DFT results

When orthorhombic MoLaN3 (Ama2) (lattice fixed to that of YMoN3) is calculated with HSE06, the calculated smallest direct gap is 2.314 eV.
We ran HSE06 on GeSe2 (C2221) and found that its calculated smallest direct gap is 2.179 eV. Experimentally, GeSe2 (P21/c) has a band gap of 2.5 eV (crystalline).
When cubic Sr3GeO5 (P-43m) (under 15 GPa pressure) is calculated with HSE06, the calculated smallest direct gap is 4.177 eV.
When Ga3BP3Sb (Amm2) is calculated with HSEsol+SOC, the calculated smallest direct gap is 1.368 eV.
When rhombohedral B2PSb (R3m) ((0001) in-plane biaxial strain of +4.5%) is calculated with AK13, the calculated smallest direct gap is 0.974 eV.
We ran HSE06 on rhombohedral SrLi4Sb2 (R-3m) and found that its calculated smallest direct gap is 2.117 eV.
When tetragonal calcium tetrafluoroberyllate (CaBeF4) (I41/a) is calculated with PBE0, the calculated smallest direct gap is 11.14 eV.
When orthorhombic Ca2PF (Pmmn) ((001) in-plane biaxial strain of +3%) is calculated with HSE06, the calculated smallest direct gap is 2.094 eV, the energy relative to the unstrained cell is 12.68 meV/atom and the mean in-plane stress, positive in tension is 2.998 GPa.
When tetragonal ordered Cd0.25Hg0.75Te (I-42m) (lattice fixed to that of MgHg3Te4) is calculated with HSE12, the calculated smallest direct gap is 0.555 eV.
When tetragonal GaYP2 (P-4m2) is calculated with AM05, the calculated smallest direct gap is 0.346 eV.
We ran HSE06 on orthorhombic Mg3PbSSe3 (Pmm2) and found that its calculated smallest direct gap is 2.357 eV.
When AlAsGeSe (P3m1) (on the lattice of AlAsSiSe) is calculated with HSE06+D3, the calculated smallest direct gap is 2.230 eV.